Calculated properties

| formula | space group | case | theory | result |
|---|---|---|---|---|
| tetragonal Ba2CoPtN | P4/mmm, no. 123 | - | LDA | computed band gap 0.00 eV |
| monoclinic AlGa3Sn4S4 | Pm, no. 6 | - | rVV10 | energy of formation -0.43 eV per atom |
| monoclinic H8Ni3P2O12 | P21/c, no. 14 | - | r2SCAN | lowest optical phonon at the zone centre (negative if imaginary) 89.14 cm⁻¹ |
| tetragonal Hf4NbN4 | I4/m, no. 87 | at 10 GPa | PBEsol | volume 11.9 Å³ per atom |